First-principles data

the gas-phase reaction Sb(OEt)3 → SbH(OEt)2 + MeCHO was studied in transition-state theory on ωB97M-V//PBE0-D3(BJ) (remark: not checked against measurements), where its log10 of the high-pressure rate constant in s⁻¹ (200 °C) equals -7.9, its log10 of the high-pressure rate constant in s⁻¹ (300 °C) equals -4.3 and its log10 of the high-pressure rate constant in s⁻¹ (400 °C) equals -1.7.

Within transition-state theory on CCSD(T)//PBE0-D3(BJ), the gas-phase reaction InH2(NiPr2) → InH3 + iPrN=CMe2 (remark: not checked against measurements) is found to have a log10 of the high-pressure rate constant in s⁻¹ (200 °C) of -0.8, a log10 of the high-pressure rate constant in s⁻¹ (300 °C) of 1.7 and a log10 of the high-pressure rate constant in s⁻¹ (400 °C) of 3.4.